Simulation summary

We ran r2SCAN on rhombohedral BaLa₂Ru (space group No. 166) and found that its average volume per atom is 39.8 Å³ per atom.
We ran r2SCAN, from the Fermi surface on hexagonal HfRu₆P₄ (space group No. 187) and found that its average Drude plasma frequency is 2.86 eV.
We ran r2SCAN on FeSi-type ruthenium monosilicide (space group No. 198) (temperature: 600, doping: 21) and found that its n-type Fermi surface complexity factor Nv*K* (10²¹ cm⁻³, 600 K) is 7.1, its n-type PF_best/PF_worst at 600 K and the optimal doping for the best axis is 1.0, its Nv*K* (p = 10²¹ cm⁻³, T = 600 K) is 3.0 and its p-type power factor anisotropy at 600 K (best-axis peak over worst-axis value at the same doping) is 1.0.
When Sm2TcAl3 (space group P63/mmc) is calculated with isotropic Eliashberg theory in r2SCAN, the superconducting Tc within the isotropic approximation to Eliashberg theory is 0.0 K.